According to DFT (PBE), the (10-10) surface of alpha-MnTe (space group P63/mmc) (14.6 Å film) (remark: not the ground state) has a specific surface energy of 0.41 J/m^2. According to DFT (PBEsol), a (1 0 0) slab of PtCu intermetallic (space group C2/m) (14.6 Å film) has a specific surface energy of 2.18 J/m^2. According to r2SCAN meta-GGA, the (010) surface of TiMoP2 (space group Imm2) (9.8 Å film) has a specific surface energy of 2.56 J/m^2. According to PET-OMat-S (machine-learned potential), a (0 1 0)-oriented WPSb surface (space group Cmc21) (12.1 Å film) has a specific surface energy of 0.85 J/m^2.